First-principles data

## Cs₂AgGaCl₆ (Fm3̄m)
PBEsol results
lowest optical phonon at the zone centre (negative if imaginary): 52.41 cm⁻¹

## In2Ga2P3As (P-4m2)
r2SCAN results
lowest optical phonon at the zone centre (negative if imaginary): 52.08 cm⁻¹

## BaSbO₃ (R3̄), -2.25% biaxial strain in the (11-20) plane
HSE06 results
lowest optical phonon at the zone centre (negative if imaginary): 54.91 cm⁻¹

## Ag₂Zn₂TeO₆ (C2/m), at 8 GPa
PBEsol results
lowest optical phonon at the zone centre (negative if imaginary): 47.42 cm⁻¹

## LiAgS (F4̄3m)
LDA results
lowest optical phonon at the zone centre (negative if imaginary): 162.9 cm⁻¹

## Cs₂CaI₄ (I4/mmm)
r2SCAN results
lowest optical phonon at the zone centre (negative if imaginary): 21.11 cm⁻¹
mean electronic relative permittivity: 2.935
long-wavelength refractive index (mean over directions): 1.713
birefringence (extraordinary less ordinary index): -0.009

## ZrCu2Hg (Fm-3m)
PET-MAD-S 1.6 (machine-learned potential) results
lowest optical phonon at the zone centre (negative if imaginary): 127.0 cm⁻¹

## AgCuZn₄ (C2/m)
PET-OMat-S (machine-learned potential) results
lowest optical phonon at the zone centre (negative if imaginary): 74.09 cm⁻¹

## Zr₂VMo (Fm3̄m)
PBEsol results
remark: not the ground state
lowest optical phonon at the zone centre (negative if imaginary): 124.0 cm⁻¹

## Fe₃MnCo₂ (Cmmm)
PBEsol results
remark: doubtful
lowest optical phonon at the zone centre (negative if imaginary): 196.6 cm⁻¹

## CdHgZn₄S₆ (P3m1)
PBEsol results
lowest optical phonon at the zone centre (negative if imaginary): 24.34 cm⁻¹

## In₇As₂Sb₅ (R3m)
PBEsol results
lowest optical phonon at the zone centre (negative if imaginary): 20.36 cm⁻¹